* Ca2SSe2Sr (Immm), -2.4% biaxial strain in the (001) plane: DFT (PBEsol) strain energy per atom 10.42 meV atom⁻¹, ⟨σ∥⟩ (tension positive) -2.804 GPa
* CdF6Hf (Fm-3m): AM05 V/N 18.8 Å3/atom
* LaOsSi3 (I4mm): HSE06 hybrid DFT (remark: without LO-TO splitting) top zone-centre optical mode 405 cm⁻¹
* MoTa5 (C2/m): DFT (PBEsol) compression modulus 217 GPa
* Cu5La (F-43m): HSE06 hybrid DFT density of electronic states g(E) within roughly 0.2 eV on either side of the Fermi level 0.358 states/eV per atom
* AlBIn4Ir4 (C2/m): MACE-MPA-0 (machine-learned potential) (remark: doubtful: the cell and its end members may not have kept one structure) Ir2In2B–Ir2In2Al mixing energy (Immm endmembers as reference) -20.07 meV atom⁻¹
* In5GaS8 (I-4), at 8 GPa: DFT (PBEsol) V/N 18.4 Å3/atom
* RhSn2 (Fm-3m): PET-OMAD-S (machine-learned potential) formation energy -0.45 eV per atom